First-principles data

| Crystal | Space group | Case | Method | Energy relative to the unstrained cell [meV/atom] | Mean in-plane stress, positive in tension [GPa] |
|---|---|---|---|---|---|
| orthorhombic Al₃B₄P₅As₂ | No. 44 | (010) biaxial strain, ε = -0.75% | PET-OMAD-S+D3(BJ) (machine-learned potential) | 1.444 | -2.023 |